Simulation summary

InGaZnO4 in a low-density amorphous state at 5.24 g/cm³, Ga atom (bonded to 5 O; 3.67 Å from the defect) at interstitial H (charge -1; as a hydroxyl; nearest metals In at 2.6 Å, Zn at 2.6 Å, Ga at 3.0 Å, Ga at 3.0 Å and Ga at 3.1 Å) / LAK on r2SCAN geometries (remark: such values missed their lab check; a learned potential made the glass; metals trap two of the electrons, and in HSE06 such forms are almost never as stable as charge +1) / quadrupole coupling C_Q of ⁷¹Ga: 18.6 MHz
Gd in place of Hf at the 180° domain wall on (100) in polar orthorhombic (Pca21) HfO2, with the tetragonal pattern kept and the polar layers in register, charge -1, defect at (0.5, 0, 0.5) of the non-polar parent's cell, one defect per 51 Å² of wall, wall moving with oxygen staying in its cation tetrahedron / LDA on r2SCAN+rVV10 geometries (remark: not checked against measurements; the fixed cell favours places midway through a step; depends on the cell's width; uncorrected for its images' field, which can attract the wall) / barrier for the wall to step through the defect (easier direction): 0.207 eV / barrier for the wall to step through the defect (harder direction): 0.208 eV / highest overall climb for the wall to pass the defect (easier direction): 0.369 eV / highest overall climb for the wall to pass the defect (harder direction): 0.372 eV
MgCp2 adsorbed on bare Pt(111), non-dissociative adsorption, θ = 0.94 nm⁻² / r2SCAN+rVV10 (remark: partly dissociated, with a bond stretched by over 18%) / net Bader charge on the adsorbate: 1.04 e / work function change on adsorption: -1.74 eV
gas-phase ion-pair formation e⁻ + CdMe → Cd⁺ + CH3⁻ + e⁻ / PBE0-D3(BJ)//ωB97X-D3(BJ) (remark: not checked against measurements) / thermochemical threshold energy at 0 K: 9.30 eV
gas-phase dissociative ionization e⁻ + HfF2(NMe2) → HfF2 + NMe2⁺ + 2 e⁻ / CCSD(T)//ωB97X-D3(BJ) (remark: not checked against measurements; the spin-orbit correction may lower a closed shell slightly too much; a ground state's spin is unsure; the ion is taken intact, though it has a lower isomer) / thermochemical threshold energy at 0 K: 12.76 eV
gas-phase reaction Mo(CO)5(SMe2) → Mo(CO)5 + Me2S / a collision-limit estimate on ωB97M(2)//PBE0-D3(BJ) (remark: not checked against measurements) / log10 of an upper bound on the high-pressure rate constant in s⁻¹ (200 °C): 2.5 / log10 of an upper bound on the high-pressure rate constant in s⁻¹ (300 °C): 5.3 / log10 of an upper bound on the high-pressure rate constant in s⁻¹ (400 °C): 7.3
Ir(111) with one fcc-bound O atom per four top-layer Ir atoms (2×2 periodicity), N atom (bonded to O of the surface) of reacted NF3 (split into NO (with O from the slab, with no bond to the surface) and 3 × F (on Ir)), adsorbed at a surface density of 0.98 × 10¹⁴ per cm² / r2SCAN on r2SCAN+rVV10 geometries (remark: other products may be lower) / Bader charge of N (ground state): 1.06 e / Bader charge of N (with the core hole, counting its charge): 0.14 e / adsorbate's gain of Bader electrons with the core hole (which overstates the charge transfer): 1.85
4-atom ruthenium nucleus on the clean GaN(10-10) surface / r2SCAN+rVV10 (remark: this method missed its lab check; reactions weren't searched for, so a lower one may exist) / energy of a form that breaks surface bonds, relative to the lowest intact form: 0.03 eV
the aqueous equilibrium [Ga(CH3N5)(OH)(H2O)4]²⁺ + CH2N5⁻ ⇌ [Ga(CH3N5)2(OH)2(H2O)2]⁺ + H2O, ligand, in any protonation state: 5-aminotetrazolate / ωB97M-V/SMD//B3LYP-D4 with no outer waters (remark: this method missed its lab check; the method's mean absolute error on like measurements is 8.1 log units) / log10 of the binding constant at 25 °C: 8.9 / standard Gibbs energy of reaction at 25 °C: -51.1 kJ/mol
a free-standing (101) film of 8 cation layers cut from polar orthorhombic (Pca21) ZrO2, polar axis c, in-plane lattice relaxed, with areas as cut, with 1 × (OH⁻ added on the positive face and H⁺ added on the negative face) per 37 Å² cell / one-shot HSE06 on r2SCAN+rVV10 orbitals and geometries (remark: not checked against measurements; sensitive to the arrangement of H; the k-mesh can miss a band edge) / ionisation energy (polarization's positive face): 6.95 eV / ionisation energy (polarization's negative face): 7.03 eV / electron affinity (polarization's positive face): 1.60 eV / electron affinity (polarization's negative face): 1.68 eV / calculated band gap (counting any surface states): 5.35 eV
α-cristobalite SiO2(101) surface with 4.9 single silanol groups per nm², band of the O-H stretch of OH bonded to Si (4 modes per cell), 1.6 nm² surface cell / rev-vdW-DF2 (remark: such values missed their lab check in r2SCAN+rVV10) / harmonic wavenumber (intensity-weighted mean): 3626 cm-1
gaseous Mo(iPrCp), name: (isopropylcyclopentadienyl)molybdenum / ωB97X-D3(BJ) / zero-point energy: 4.572 eV
bare monoclinic-phase HfO2 (-111) substrate, C atom (in C5HF6O2; bonded to O and 2 C; one of 2 alike) of reacted hexafluoroacetylacetone (enol) (split into C5HF6O2 (on Hf) and H (on O)), adsorbed at a surface density of 0.76 × 10¹⁴ per cm² / r2SCAN+rVV10 (remark: other products may be lower) / bond length C-O: 1.24 Å / shortest bond length C-C: 1.41 Å / longest bond length C-C: 1.55 Å / height above the adsorbate-free surface's top heavy atom: 2.0 Å
diamond cubic Si (Fd-3m), V_{Si}-Sb_{Si} associate, charge 0, spin 1/2, about Cs symmetry, nucleus: Si with 4 Si at 2.36 Å, 3.83 Å from the atom with the most spin / hybrid DFT (HSE06) (remark: the ground state is unsure; the isotropic part lacks core polarization) / principal ²⁹Si hyperfine value (smallest in size): -22.2 MHz / principal ²⁹Si hyperfine value (middle in size): -23.2 MHz / principal ²⁹Si hyperfine value (largest in size): -37.6 MHz
gaseous SeBr(NH2), name: amidobromoselenium / B2GP-PLYP-D3(BJ)//ωB97X-D3(BJ) (remark: not checked against measurements) / vertical ionization energy: 8.89 eV / adiabatic ionization energy: 8.55 eV / vertical electron affinity: 0.18 eV / adiabatic electron affinity (the anion is in loosely held pieces): 1.85 eV / anion vertical detachment energy (the anion is in loosely held pieces): 3.98 eV
hydroxylated α-Al2O3(0001) surface with 15.3 bridging OH groups per nm², O atom (in C8H10O2Ru; bonded to C; one of 2 alike) of the adsorbed product of the step Ru(dmbd)(CO)3 → Ru(dmbd)(CO)2* + CO (dmbd = 2,3-dimethylbutadiene), adsorbed at a surface density of 0.73 × 10¹⁴ per cm² / PBEsol ΔSCF on r2SCAN+rVV10 geometries (remark: not checked against measurements; the product may have lower forms) / core-level O 1s binding-energy shift (relative to O bonded to C in gaseous Ru(dmbd)(CO)3): -1.51 eV